Q: What does GGA-PBEsol give for the (100) surface of ZrMo4 (I4/m) (3.6 Å film)?
A: The specific surface energy is 2.92 J m⁻².

Task: estimate the GGA-PBEsol result for LaPdAs (P63/mmc) (remark: doubtful: the average over energy may be far from the value at the Fermi level itself, and can even change the other way).
Answer: near-Fermi-level density of states (DOS, window half-width ≈ 0.4 eV) 0.470 states/eV per atom